Np2YRb3S6 [C2/m] was studied in r2SCAN+rVV10, where its absolute value of the spin moment μ_S at the Np site (SOC included) equals 3.50 μB and its net spin moment μ_S from a spin-orbit calculation equals 7.74 μB per formula unit.
Within r2SCAN, In3ZnPt4Sr2 [P-4m2] is found to have an atomic volume of 22.6 Å³/atom.
In2MgSr8 [Immm] was studied in r2SCAN, where its resistivity–mean free path product along the worst axis equals 57.9 ×10⁻¹⁶ Ω m² and its spin polarization of the current equals -10 %.
The 119Sn Mössbauer parameters of SnBa3As3 [Pnma] was studied in r2SCAN+rVV10, where its tin isomer shift referenced to SnO2 or CaSnO3 equals 2.20 mm/s, its nuclear quadrupole splitting of Sn equals 0.77 mm/s, its main component V_zz of the EFG tensor at Sn equals -9.12 ×10²¹ V/m² and its EFG asymmetry parameter η at the Sn site equals 0.33.
Cs3SI [Pnma] was studied in r2SCAN+rVV10, where its average Bader volume per Cs atom equals 41.6 Å3, its average Bader volume per S atom equals 44.3 Å3 and its average Bader volume per I atom equals 60.9 Å3.
Within r2SCAN, ScNi4Cu2 [I4/mmm] is found to have an average Bader volume per Sc atom of 10.2 Å3, an average Bader volume per Ni atom of 13.0 Å3 and an average Bader volume per Cu atom of 11.6 Å3.
Within r2SCAN, Au2AgMn [P4/mmm] is found to have a nearest-neighbour bond length d(Mn–Au) of 2.75 Å and a nearest-neighbour bond length d(Ag–Au) of 2.87 Å.
PtIrKGe2 [I-4m2] was studied in r2SCAN, where its mean Bader charge on potassium atoms equals 0.79 e, its mean Bader charge on iridium atoms equals -0.60 e, its mean Bader charge on platinum atoms equals -0.68 e and its mean Bader charge on germanium atoms equals 0.25 e.
Within r2SCAN+rVV10, La6Ge2TeSe3 [C2/m] is found to have an unscreened intraband plasma energy of 3.20 eV, an unscreened plasma energy (minimum over polarisation directions) of 3.00 eV, a lowest plasmon frequency of 11.72 eV, a solar energy absorption of an opaque layer of 65 %, a VLT (10 nm film) of 52 % and a hyperbolic bandwidth of 0.00 eV.
PtHf2P [P21/m] was studied in r2SCAN, where its DOS at E_F equals 0.33 per eV per atom.
AuY6Te3S2 [C2/m] was studied in r2SCAN+rVV10, where its CIELAB lightness L* equals 63, its a* coordinate in CIELAB color space equals 2, its CIELAB b* equals 10 and its C* (CIELAB color) equals 11.
Within r2SCAN, the 119Sn Mössbauer parameters of Sn6ScCa [P4/mmm] is found to have a site-averaged isomer shift δ_IS (CaSnO3 or SnO2 reference) of 2.53 mm/s.